Calculated properties

1. 2H-MoTe2 (P63/mmc), interstitial N: DD-RSH-CAM closest nitrogen–molybdenum distance, charge state -1 2.02 Å